{"compound": "InNbO₄ (indium niobate)", "space_group": "Cmmm", "method": "GGA-PBEsol", "electron effective mass [electron masses]": 0.62}
{"compound": "RhAg3Sn4", "space_group": "P2/m", "method": "vdW-DF2", "density of states within about 0.2 eV of the Fermi level [states/eV per atom]": 0.592}